compound; symmetry; method; result
Cs4BaSrTh2O8; C2/m, monoclinic; r²SCAN; "G 31 GPa; Young's modulus 80 GPa"
CuGe7V8O32; Cm; r²SCAN; volume per atom 9.6 Å³/atom